| Compound | Space group | Case | Functional | Remark | Net moment [μB/atom] | experiment |
|---|---|---|---|---|---|---|
| Ti3WTe6S2 | - | sheet | DFT (PBEsol) | - | 0.07 | - |
| CoTiLiNaO4 | #8 | - | DFT (PBEsol) | - | 0.38 | - |
| NiPd | #187 | - | DFT (PBE) | - | 0.57 | - |
| MnPS3 (manganese phosphorus trisulfide) | #12 | freestanding sheet, number of layers: 1 | hybrid DFT (HSE06) | not the ground state | 1.00 | - |
| MnFeTe2 | P-3m1 | (10-10) surface, 10.6 Å film | AM05 | - | 1.27 | - |
| TiCrN2 | P4/mmm | (110) surface, 4.2 Å film | DFT (PBE) | - | 0.73 | - |
| Li2VO2F (lithium vanadium oxyfluoride) | - | (100) thin film, thickness ≈ 9 Å, indices referred to the ordered cell, Ni substituted for the outermost V | DFT (r2SCAN) | - | 0.25 | - |
| Ni | Fm-3m | - | DFT (PBE) | - | 0.61 | saturation moment per atom 0.61 μB (fcc) |
| Sm3InN | Pm-3m | - | PW91 | - | 3.55 | - |
| Co2PdPt(110) surface | #47 | 8.7 Å slab | WC | - | 1.16 | - |
| AgCo | #123 | - | DFT (r2SCAN) | - | 0.96 | - |
| MnFeNi2Pt4 | I4/mmm | - | DFT (PBEsol) | - | 1.18 | - |